Simulation summary

compound	space group	case	theory	result
Au$_3$Y$_7$	P6$_3$mc, no. 186	-	r2SCAN	magnetic moment per atom 0.2 μB per atom
(100)-oriented ordered In$_{0.75}$Al$_{0.25}$P surface	P$\bar{4}$3m, no. 215	-	r²SCAN+rVV10	E$_{surf}$ 1.2 J/m²
ordered Ta$_2$Se$_{0.5}$S$_{0.5}$	P4/nmm, no. 129	-	rev-vdW-DF2	mean atomic volume 18 A^3/atom
(01$\bar{1}$)-oriented NiMo$_{11}$Si$_{24}$ surface	P1, no. 1	non-spin-polarized	r2SCAN	E$_{surf}$ 1.8 J/m²